Calculated properties

Ba₃Ru(CN)₃ [#176]; r²SCAN; α_s (opaque sample) 72 %; daylight transmittance of a 10 nm film 57 %; spectral width of the hyperbolic regime 0.53 eV; average interband dielectric loss factor ε″ over the 800–2500 nm band 0.98
ScRh₂PtB [#123]; r²SCAN; α_s (opaque sample) 44 %; daylight transmittance of a 10 nm film 14 %; spectral width of the hyperbolic regime 0.00 eV; average interband dielectric loss factor ε″ over the 800–2500 nm band 24
Sr₂AgSb [#38]; r²SCAN+rVV10; α_s (opaque sample) 62 %; daylight transmittance of a 10 nm film 43 %; spectral width of the hyperbolic regime 0.00 eV; average interband dielectric loss factor ε″ over the 800–2500 nm band 9.2
Sr2AuN [Cmcm]; r²SCAN; α_s (opaque sample) 62 %; daylight transmittance of a 10 nm film 40 %; spectral width of the hyperbolic regime 0.19 eV; average interband dielectric loss factor ε″ over the 800–2500 nm band 6.5
Eu₂Sc₂Ge₂O [#139]; r²SCAN; α_s (opaque sample) 58 %; daylight transmittance of a 10 nm film 37 %; spectral width of the hyperbolic regime 0.00 eV; average interband dielectric loss factor ε″ over the 800–2500 nm band 18
CaFe2O4-type NaRh₂O₄; r²SCAN; α_s (opaque sample) 72 %; daylight transmittance of a 10 nm film 64 %; spectral width of the hyperbolic regime 0.00 eV; average interband dielectric loss factor ε″ over the 800–2500 nm band 7.7
LaCuAsF [P4/nmm]; r²SCAN; α_s (opaque sample) 63 %; daylight transmittance of a 10 nm film 31 %; spectral width of the hyperbolic regime 0.00 eV; average interband dielectric loss factor ε″ over the 800–2500 nm band 3.5
Ba3In2Si3 [Cmcm]; r²SCAN; α_s (opaque sample) 53 %; daylight transmittance of a 10 nm film 21 %; spectral width of the hyperbolic regime 0.00 eV; average interband dielectric loss factor ε″ over the 800–2500 nm band 14
NiTiSnSe₃ [#11]; r²SCAN+rVV10; α_s (opaque sample) 56 %; daylight transmittance of a 10 nm film 33 %; spectral width of the hyperbolic regime 0.00 eV; average interband dielectric loss factor ε″ over the 800–2500 nm band 16
ordered TiSe₀.₅S₁.₅ [#6]; r²SCAN+rVV10; α_s (opaque sample) 59 %; daylight transmittance of a 10 nm film 41 %; spectral width of the hyperbolic regime 0.00 eV; average interband dielectric loss factor ε″ over the 800–2500 nm band 11
LiCrAsO [#51]; r²SCAN; α_s (opaque sample) 66 %; daylight transmittance of a 10 nm film 48 %; spectral width of the hyperbolic regime 0.00 eV; average interband dielectric loss factor ε″ over the 800–2500 nm band 9.2
Y₃ScSn₂C [#71]; r²SCAN; α_s (opaque sample) 54 %; daylight transmittance of a 10 nm film 27 %; spectral width of the hyperbolic regime 0.00 eV; average interband dielectric loss factor ε″ over the 800–2500 nm band 18